Computed values

At the HSE06 level, an O vacancy neighboring substitutional Ti on the Hf site in monoclinic HfO2 (P21/c) (charge -1, spin 1/2, on the O site with 3 Hf at a mean 2.08 Å, about C1 symmetry, nucleus: Hf with 6 O at 2.03 to 2.27 Å, 3.31 Å from the atom with the most spin) (remark: hardly checked against measurements for such a metal; the isotropic part lacks core polarization) shows an isotropic ¹⁷⁷Hf hyperfine coupling a of -37.3 MHz and an axial ¹⁷⁷Hf hyperfine coupling b (A∥ = a + 2b) of -1.77 MHz.